According to GGA-PBEsol, Zn2SiS4 (No. 227) has a bulk modulus of 95 GPa.
At the GGA-PBEsol level, La2Ni3P4 (P-4m2) shows a bulk modulus of 134 GPa.
According to PET-OMat-S (machine-learned potential), Mg3Cd2HgS6 (P3m1) has a bulk modulus of 53 GPa.
At the PET-OMat-S (machine-learned potential) level, intermetallic W2IrRu (No. 123) shows a bulk modulus of 317 GPa.
At the GGA-PBEsol level, yttrium indium carbide (Y2InC) (No. 166) shows a bulk modulus of 71 GPa.
At the r²SCAN level, barium magnesium oxide (Ba3MgO) (No. 221) shows a bulk modulus of 29 GPa.
According to GGA-PBEsol, SrCa5S6 (C2/m) has a bulk modulus of 60 GPa.
According to GGA-PBEsol, intermetallic Pt3Cu2 (No. 166) has a bulk modulus of 242 GPa.